First-principles data

## wz-ZnO with a cation-site Ca concentration of 25%, (0001) thin film under +2% biaxial strain, one quasirandom Zn36Ca12O48 supercell, monodomain state
r2SCAN+rVV10 results
clamped-ion piezoelectric constant e33: -0.46 C/m2
relaxed-ion minus clamped-ion piezoelectric constant e33: 2.41 C/m2
clamped-ion C33: 233 GPa

## polar orthorhombic (space group No. 29) Hf0.5Zr0.5O2 with Sr on 3.12% of cation sites, compensating V_O on 1.56% and uncompensated V_O on 3.12% of O sites, unstressed, one Zr16Hf15SrO61 special quasi-random structure, single-domain, long axis labelled 1, positive 3 along the polarization relative to the fluorite parent phase
r2SCAN+rVV10 results
clamped-ion piezoelectric constant e33: 0.61 C/m2
relaxed-ion minus clamped-ion piezoelectric constant e33: -1.92 C/m2
clamped-ion C33: 418 GPa